DFT results

Formula & Symmetry & Method & Average distance from Fe to its 15 nearest neighbors [Å] \\
\hline
orthorhombic Co₆FeMnB₄ & Amm2 & r2SCAN meta-GGA & 2.471 \\